crystal  space group  system  method  configurational energy relative to the ordered Imm2 structure containing 37% unlike pairs [meV per atom]
Sc2InAl2N5  Imm2  Imm2 order with 68% unlike pairs  DFT (PBEsol)  37.36